DFT results

Compound & Space group & System & Method & Remark & Result \\
\hline
BeIn2GeN4 & I-42m & - & DFT-r2SCAN & - & electron effective mass 0.15 m_e \\
HfCo5 & F-43m & Cu substituting for Co (16-fold site), 1 in 20 & PBEsol+DMFT & - & largest lasting moment of a d shell in the paramagnet 1.416 μB; largest instantaneous moment of a d shell 1.787 μB \\
UReB3 & P63/mmc & La substituting for U, 1 in 6 & r²SCAN+SOC & - & density of states within about 0.4 eV of the Fermi level 0.510 states/eV per atom \\
NbWSe$_3$Te & #156 & Br on the Te site (site 2 of 2), 1 of 6 replaced & rVV10 & - & density of states within about 0.4 eV of the Fermi level 0.466 states/eV per atom \\
Ca2MgO3 & Immm & (001) surface, 9.8 Å film & MACE-MPA-0 (machine-learned potential) & - & surface energy 1.4 J/m2 \\
magnesium tin nitride & #33 & Nb on the Sn site, 1 of 8 replaced & DFT-PBEsol & - & substitution energy -1.9 eV \\
Fr$_4$SbAs$_5$ & #8 & - & DFT-HSE06 & - & density 5.160 g/cm³; mean distance to the nearest neighbour 2.972 Å; lattice constant a 10.02 Å; lattice constant b 10.88 Å; lattice constant c 9.517 Å; β of the conventional cell 120.5 ° \\
TaNb$_7$(100) surface & #139 & 9.2 Å thick film & DFT-r2SCAN & - & density of states within about 0.2 eV of the Fermi level 1.301 states/eV per atom \\
Ru$_2$CoNi$_2$Al$_3$ & #160 & - & DFT-r2SCAN & - & density of states within about 0.4 eV of the Fermi level 0.520 states/eV per atom; spin polarisation near the Fermi level -37.95 %; largest spin moment on one atom 2.180 μB \\
Mo$_5$Pt$_4$ & #139 & - & PET-OMAD-S (machine-learned potential) & - & elastic constant C44 163.1 GPa; Poisson's ratio (Hill average) 0.326; longitudinal speed of sound in a polycrystal 5.292 km/s; transverse speed of sound in a polycrystal 2.687 km/s; elastic Debye temperature 363.5 K \\
ScAg$_2$Zn(001) surface & #63 & 6.9 Å thick film & DFT (LDA) & - & work function 3.8 eV \\
Rh2O3(II)-type alumina & - & Mo on the Al site, dopant: Mo, 12.5% & DFT-PBEsol & - & calculated gap between filled and empty levels 1.342 eV \\
Mg4RhCu3 & P4/mmm & Au substituting for Rh, 1 in 4 & DFT-HSE06 & - & substitution energy 0.1 eV \\
Y6PAs5 & C2/m & neutral As vacancy (site 2 of 3), 36-atom cell & DFT-r2SCAN & - & mean outward shift of the defect site's first shell of neighbours 0.056 Å; largest shift of a host atom 0.070 Å \\
Ti$_4$IrRh & #123 & neutral Ti-site vacancy (next to 1 Ir, 4 Rh and 9 Ti), 24-atom host supercell, chemical potentials taken from the elemental phases & DFT (LDA) & doubtful: it includes the strain energy of another functional's geometry & formation energy 3.7 eV \\
Ca$_3$Mg$_2$In$_2$ & - & thin (001)-oriented layer, ~10 Å thick, indexed on the ordered crystal's axes, outermost Ca replaced by Li & DFT-HSE06 & - & work function 3.4 eV \\
YGa$_2$AlN$_4$ & #25 & neutral Ga-site vacancy, 32-atom simulation cell & SOGGA & - & net spin moment of the cell 3.001 μB; largest spin moment on one atom 0.472 μB \\
CrAl & #129 & neutral Al-site vacancy, Al-rich case, periodic cell with 32 atoms & DFT-r2SCAN & - & formation energy 2.6 eV \\
SnTe2 & P63mc & - & HSE06+D3(BJ) & - & density of states within about 0.4 eV of the Fermi level 0.297 states/eV per atom \\
La6PSb5 & C2/m & - & TM & - & density of states within about 0.4 eV of the Fermi level 0.196 states/eV per atom \\
Sr$_2$In$_3$Bi$_2$(110) surface & #12 & 9.5 Å thick film & DFT-PBEsol & - & calculated band gap 0.0 eV \\
FeBiO$_4$(110) surface & #109 & 9.7 Å thick film & DFT-HSE06 & doubtful: it includes the strain energy of another functional's geometry & surface energy 0.7 J/m2 \\
Pt3Ag3Te8 & R-3m & neutral Te-on-Ag antisite (6-fold site), 28-atom cell & DFT-PBEsol & - & density of states within about 0.4 eV of the Fermi level 0.462 states/eV per atom \\
Au$_2$Al & - & thin (001)-oriented layer, around 11 angstroms thick, outermost gold swapped out for copper & DFT-PBEsol & - & mean distance to the nearest neighbour 2.558 Å; distance from a replaced site to the nearest atom of the rest of the film 2.494 Å \\